Calculated properties

Formula & Space group & Case & Functional & Remark & Result \\
\hline
3C-silicon carbide & - & Sc incorporated on the Si sublattice, 3C polytype, charge 0, spin 1/2, about C3v symmetry, nucleus: Sc with 4 C at 2.10 to 2.17 Å, part of the defect, 2.17 Å from the atom with the most spin & r2SCAN on HSE06 geometries & transition-metal guests' couplings missed their lab check & isotropic ⁴⁵Sc hyperfine coupling a 50.4 MHz; axial ⁴⁵Sc hyperfine coupling b (A∥ = a + 2b) 30.9 MHz \\
the reaction H2* → 2 H* on Al-terminated Al3Ta(110) precovered with 8.6 Cl per nm² & - & 1.4 nm² cell & RPBE//rev-vdW-DF2 & the layer has a lower arrangement that the search missed; the surface itself rearranges; may include a further rebuilding of the surface; the saddle is mainly another motion than the bond's breaking; it binds differently on the clean surface & energy of the transition state less that on the clean surface, both relative to the gas -0.11 eV \\
ligand-exchange pathway from AlF$_3$ + Ga(CH$_3$)$_3$ to Al(CH$_3$)F$_2$ + Ga(CH$_3$)$_2$F in the gas phase & - & - & collision-limit rate theory on CCSD(T)//ωB97X-D3(BJ) & not checked against measurements; no saddle was found, and the real rate may be far lower; the pair may be trapped as a complex & log10 of an upper bound on the rate constant in cm³ molecule⁻¹ s⁻¹ (100 °C, high-pressure limit) -14.6; log10 of an upper bound on the rate constant in cm³ molecule⁻¹ s⁻¹ (200 °C, high-pressure limit) -13.2; log10 of an upper bound on the rate constant in cm³ molecule⁻¹ s⁻¹ (300 °C, high-pressure limit) -12.3; log10 of an upper bound on the rate constant in cm³ molecule⁻¹ s⁻¹ (400 °C, high-pressure limit) -11.7 \\
second transition state in the aqueous cleavage of the Si-Si bond of SiF3-SiH3 (a cluster model of silicon) by acid hydrolysis with H3O⁺ & - & 3 further explicit waters, etchant at 1 mol/L, associative path; at this point: Si-Si breaks and H transfer & ωB97M-V/SMD//B3LYP-D4 & - & Si-Si Wiberg bond order (bond to the leaving group) 0.23; intrinsic atomic orbital charge on the central Si 2.04 e; intrinsic atomic orbital charge on the leaving Si -0.16 e \\
bare Si(100), with buckled dimers (p(2×2)) & - & C atom (in C6H7; bonded to H and 2 C; one of 4 alike) of reacted Pt(MeCp)Me3 (split into C8H13Pt (on Si) and CH3 (on Si)), coverage 0.85 per nm² & PBEsol ΔSCF on r2SCAN+rVV10 geometries & not checked against measurements; other products may be lower; less sure, as electrons probably drifted into a level that the hole pulls down & core-level C 1s binding-energy shift (relative to C bonded to H, 2 C and Pt in gaseous Pt(MeCp)Me3, a mean over 4 such atoms) -0.89 eV \\
clean GaAs(110) surface & - & C atom (in C6H14N; bonded to H, N and 2 C; one of 2 alike) of the adsorbed product of the step SiH3(NiPr2) → SiH3* + NiPr2*, adsorbed at an areal density of 0.74/nm² & r2SCAN on r2SCAN+rVV10 geometries & the product may have lower forms & Bader charge of C (ground state) 0.40 e; Bader charge of C (with the core hole, counting its charge) -0.70 e; adsorbate's gain of Bader electrons with the core hole (which overstates the charge transfer) 0.22 \\
amorphous Ga-Zn-O with Ga:Zn = 2:1 & - & O atom (neighbours Ga at 1.82 Å (which has 4 O), Zn at 1.88 Å (4 O), Zn at 1.97 Å (4 O)), defect-free, melt-quenched sample 1, broadened by 1 eV, energy scale aligned to the experimental peak of ZnO & r2SCAN with half a core hole & not checked against measurements; a learned potential made the glass & peak cross-section of the O K-edge absorption (1st of 3 peaks) 1.00 Mb; peak cross-section of the O K-edge absorption (2nd of 3 peaks) 0.87 Mb; peak cross-section of the O K-edge absorption (3rd of 3 peaks) 0.62 Mb \\
LiF(100) & - & ligand transfer F* + CH3COCl → Cl* + CH3COF, which hands Cl to a top Li atom (originally bonded to 5 F), in-plane supercell area: 1.18 nm2 & ωB97M-V//r2SCAN+rVV10 & not checked against measurements & adsorption energy before reaction (negative if bound) -0.39 eV; reaction energy (from the separated reactants to the separated products) 0.03 eV; reaction energy (from the separated reactants to the adsorbed products, before desorption) -0.45 eV; desorption energy of the gaseous product 0.48 eV \\
α-cristobalite SiO$_2$(101) slab bearing 4.9 single silanols (≡Si-OH) per square nanometer of surface & - & band of the symmetric Si-C stretch of CH3 bonded to Si (mixed with the symmetric Si-O stretch of O bonded to two Si; one mode per cell) at the reacting site before the step O-SiMe3* + MgCp2 → O-Mg(C5H5)* + Si(C5H5)Me3 (earlier: SiMe3(NMe2) binds at O-H and loses NMe2 as HNMe2), slab model with a cell area of 1.6 nm² & rev-vdW-DF2 & not checked against measurements; less sure, as it couples to atoms that were held & infrared intensity (per cell, field normal to the surface) 4.5 km/mol \\
cyclo[CCCHCH(O)CH]_ad → CHCCCHCHO_ad on the (100) surface of Rh & - & - & harmonic transition-state theory on optB88-vdW//rev-vdW-DF2 & the same calculation in rev-vdW-DF2 missed its lab check on barriers & log10 of the forward rate constant in s⁻¹ (200 °C) 2.8; log10 of the forward rate constant in s⁻¹ (300 °C) 4.8; log10 of the forward rate constant in s⁻¹ (400 °C) 6.2; log10 of the backward rate constant in s⁻¹ (300 °C) -2.4 \\
perovskite BaZrO3 with 2 Er for Zr and 1 O vacancy in 8 formula units & - & lowest arrangement found, stress-free, space group Pmm2, pseudocubic axes a ≤ b ≤ c & LDA & not checked against measurements; the cell is polar, so this may be a frozen ferroelectric's response; includes local shifts around the defects & ionic polarization from formal charges 2.4 μC/cm² \\
hafnium & #194 & Rh interstitial & r²SCAN & not checked against measurements & solution energy (against bulk Rh) 1.11 eV \\
bare Si0.5Ge0.5(100), with buckled dimers (p(2×2)) & - & surface Si atom (bonded to 2 Si and Ge, and to C of the adsorbate; 0.4 Å below the adsorbate-free surface's top heavy atom) beside reacted Pt(MeCp)Me3 (split into C8H13Pt (on Ge and Si) and CH3 (on Si)), coverage 0.82 per nm² & r2SCAN+rVV10 & one random arrangement of the alloy; other products may be lower & bond length Si-Si 2.36 Å; bond length Si-Ge 2.52 Å; bond length Si-C (to the adsorbate) 1.90 Å \\
TiO$_2$:P,N (rutile, 1 P_Ti + 1 N_O in 16 f.u.) & - & lowest-energy arrangement identified, zero stress, space group Cm (No. 8), axes of the ideal rutile cell with a ≤ b & PBEsol on r2SCAN+rVV10 geometries & this method missed its lab check; the rutile cell is partly reconstructed; the rutile cell can't hold a distortion that may lower it & optical permittivity along a 6.59; optical permittivity along b 6.54; optical permittivity along c 7.85 \\
monoclinic hafnium dioxide & #14 & Tc incorporated on the Hf sublattice, charge -2, spin 1/2, about C1 symmetry, nucleus: Tc with 6 O at 2.07 to 2.33 Å, part of the defect and with the most spin & PBEsol on HSE06 geometries & - & net spin on the atom (in its Voronoi cell) 0.858 electrons \\
titanium aluminide & #123 & free-standing 1.28 nm diameter [100] nanowire, indices of the four-atom cell, 32 atoms per repeat, Al$_{16}$Ti$_{16}$ & RPBE on rescaled r2SCAN geometries & not checked against measurements & excess energy over the bulk crystal (0 K) 0.615 eV/atom; excess energy per nominal surface area (0 K) 1.92 J/m² \\
Si-Si scission by NH$_3$(aq) (Si model cluster: Si(SiH$_3$)$_2$(OH)-SiH$_3$) & - & 3 added explicit waters, c(etchant) = 1 mol/L, along the associative path & ωB97M-V/C-PCM//B3LYP-D4 & this method missed its lab check; rough, as its top isn't a saddle & Gibbs energy barrier at 25 °C (largest rise from the reactants or any minimum reached first) 120.9 kJ/mol; log10 of the Eyring rate per bond in s⁻¹ (25 °C, 1 mol/L of etchant) -8.4 \\
amorphous In-Ga-Zn-O (In:Ga:Zn = 1:4:1) & - & Ga atom (bonded to 5 O at 1.82 to 2.09 Å), defect-free, melt-quenched sample 4 & r²SCAN & such values missed their lab check; a learned potential made the glass & quadrupole coupling C_Q of ⁷¹Ga 19.5 MHz; field-gradient asymmetry η 0.40 \\
a free-standing (010) film of 6 cation layers cut from non-polar orthorhombic (Pbcn) ZrO2 & - & indexed on a 5.0 × 5.6 × 5.2 Å cell, bare & r2SCAN+rVV10 & not checked against measurements; the Pbcn crystal isn't quite a minimum; it may have no barrier to the lower form; only metastable & surface stress along the cell's 5.03 Å edge (positive if tensile) -0.07 N/m; surface stress perpendicular to the cell's 5.03 Å edge (positive if tensile) -5.73 N/m; magnitude of the shear surface stress along the cell's 5.03 Å edge 0.01 N/m \\
N_O near the a-SiO$_2$/a-InGaZnO$_4$ interface & - & site in the amorphous InGaZnO$_4$ film, 0.8 Å off interface 1, bonds to 1 gallium, 1 indium and 1 silicon & HSE06 & one site in one model; a metastable level; the glass itself may hold the carrier; includes a wider rearrangement of the stack; this method missed its lab check & transition level above valence band of amorphous InGaZnO4 (+1/0) 1.74 eV; transition level below conduction band of amorphous InGaZnO4 (+1/0) 0.89 eV; transition level above valence band of amorphous SiO2 (+1/0) 2.11 eV; transition level below conduction band of amorphous SiO2 (+1/0) 5.36 eV \\
amorphous In-Ga-O with In:Ga = 3:1 & - & O atom (bonded to 4 Ga at 1.88 to 2.28 Å), defect-free, melt-quenched sample 6 & HSE06 on r2SCAN geometries & such values missed their lab check; a learned potential made the glass & quadrupole coupling C_Q of ¹⁷O 1.28 MHz \\
Pt(CH$_2$CCH$_2$)* → Pt* + CH$_2$CCH$_2$* on the Pt(111) surface & - & - & rev-vdW-DF2 & this method missed its lab check; the saddle has no imaginary mode on a rigid slab & activation barrier from the adsorbed reactant 0.65 eV \\
gallium(III) nitride & - & defect pair of Mn incorporated on the Ga sublattice and Sc incorporated on the Ga sublattice, charge state +2, S = 1, approximately Cs symmetry & DD-PBE0 on HSE06 geometries & - & net spin on all the Ga atoms 0.10 electrons; net spin on all the Mn atoms 2.05 electrons; net spin on all the N atoms -0.15 electrons; net spin on all the Sc atoms 0.01 electrons \\
cubic yttrium(III) oxide & - & defect pair of Si incorporated on the Y sublattice and interstitial O, charge -1, C1 symmetry, atom: the defect's Si, with 4 O as neighbours & r²SCAN & - & on-site force constant (stiffest axis, with all other atoms held) 44.5 eV/Å²; on-site force constant (middle axis, with all other atoms held) 41.8 eV/Å²; on-site force constant (softest axis, with all other atoms held) 39.7 eV/Å² \\
the reaction AlH2(CH3)* → AlH2* + CH3* on Al-terminated D023-ZrAl3(110) & - & - & optB88-vdW//rev-vdW-DF2 & the same calculation in rev-vdW-DF2 missed its lab check; the top lies below the separated reactants or products & activation barrier from the adsorbed reactant 0.53 eV; energy of the transition state relative to the gas-phase reactant -1.63 eV \\
amorphous In-Ga-Zn-O (In:Ga:Zn = 2:1:3) & - & Zn atom (bonded to 4 O; 2.49 Å from the defect) at interstitial H (charge -1; as H on metal; nearest metals Zn at 1.7 Å, Zn at 1.9 Å, Zn at 2.5 Å, Zn at 2.8 Å and Zn at 3.1 Å) & r²SCAN & such values missed their lab check; a learned potential made the glass; usually not the lowest form at this charge; includes a lasting rearrangement of the glass & quadrupole coupling C_Q of ⁶⁷Zn -15.8 MHz; field-gradient asymmetry η 0.88 \\
Zn-substituted InAlP$_2$ (P-4m2, 12.5% of the In sublattice, dopant concentration 1.4×10²¹ cm⁻³) & - & non-SOC calculation, ordered alloy host at its undoped r2SCAN lattice constants, periodic neutral impurity array & TASK on r2SCAN geometries & not checked against measurements & Fermi level below the valence band edge (undoped host with as many holes in jellium) 0.303 eV \\
substitutional Cl_Si at the coincidence boundary between B20 CoSi (001) and Ru (0001) & - & interfacial solute density of one atom per 0.96 nm², 5:15 surface cells in coincidence at 11.6°, ruthenium layer strained by 2.5% and -1.4% & PBEsol & the same calculation in r2SCAN missed its lab check; an idealized interface, with no sites tried inside the Ru; the interface was relaxed in a higher electronic state; the conductor would break within itself first & Rice-Wang change in the work of separation per solute atom (negative if embrittling) (solute on the CoSi fracture surface) -3.16 eV \\
pristine Mo(110) & - & loss peak (mostly the symmetric stretch of H bonded to Mo and Si; the higher in wavenumber of 2 such) in the infrared difference spectrum (after less before, reacting groups only, field normal to the surface, 20 cm-1 line width) of the step SiH2Cl* → SiH2* + Cl* (earlier: SiH2Cl2 dissociates at its bond to Cl), slab model with a cell area of 1.1 nm² & r2SCAN+rVV10 & such values missed their lab check in r2SCAN+rVV10; the product may have lower forms & harmonic wavenumber 1544 cm-1 \\
interstitial chlorine in amorphous indium gallium zinc oxide (In:Ga:Zn = 4:2:3) & - & at a site where it rests at charge -1 as a chloride ion, with Cl bonded to Zn at 2.62 Å, In at 2.71 Å, Zn at 2.78 Å, In at 2.82 Å, In at 2.82 Å, Fermi level at the conduction band minimum, against ½Cl2 & r²SCAN & a learned potential made the glass; not checked against measurements; one site in one model; includes a lasting rearrangement of the glass & formation energy (charge -1) -1.50 eV \\
one Ca atom on free-standing graphene with a divacancy whose 4 rim atoms are alternately substituted by N and O & - & - & rev-vdW-DF2 on r2SCAN+rVV10 geometries & the same calculation in r2SCAN+rVV10 missed its lab check & binding energy (at its deepest site, against the free atom, positive if bound) 3.88 eV; energy relative to the free atom (at the transition state for passing through) -2.50 eV; energy relative to an adatom on the pristine sheet (at its deepest site) -2.97 eV; energy relative to an adatom on the pristine sheet (at the transition state for passing through) -1.59 eV \\
SiHCl$_3$* scission to SiCl$_3$* + H* on Si-terminated PtSi (011) (axis convention b < a < c) precovered by 17.7 Pt nm⁻² & - & periodic surface cell of 1.58 square nanometres & harmonic transition-state theory on rev-vdW-DF2 & this method missed its lab check on clean surfaces' barriers; an adsorbed state may be short-lived; it may split as it lands; the saddle is mainly another motion than the bond's breaking; may be too fast, as any rise to the separated fragments isn't counted & log10 of the forward rate constant in s⁻¹ (200 °C) 12.1; log10 of the forward rate constant in s⁻¹ (300 °C) 12.1; log10 of the forward rate constant in s⁻¹ (400 °C) 12.1 \\